Calculated properties

* amorphous SiO₂ with 4.1 OH/nm², trichloro(cyclopentadienyl)hafnium adsorbed on a full inhibitor layer of bis(dimethylamino)dimethylsilane (bound by SiMe2(NMe2)2 + H* → SiC4H12N* + C2H7N; 2.1 per nm²), less one molecule per cell,, cell footprint 1.45 nm²: transition-state theory on optB88-vdW//r2SCAN+rVV10 (remark: not checked against measurements; one patch of a glass that a learned potential made; the reference layer relaxed to a lower form; the slab has a lower form; with estimated vibrations) activation energy for molecular desorption from the Arrhenius equation at 250 °C 0.83 eV, log10 of the first-order rate constant for molecular desorption in s⁻¹ at 150 °C 7.8, log10 of the first-order rate constant for molecular desorption in s⁻¹ at 250 °C 9.8, log10 of the first-order rate constant for molecular desorption in s⁻¹ at 350 °C 11.0